Simulation summary

Formula, Symmetry, Case, Functional, Remark, Result
TiTaSiGe (100), Pmmn, 7.2 Å thin film, r2SCAN, doubtful: it includes the strain energy of another functional's geometry, E_surf 1.9 J m⁻²
Mg₂ZnO₃, Immm, -, HSE06, -, calculated band-gap energy 4.5 eV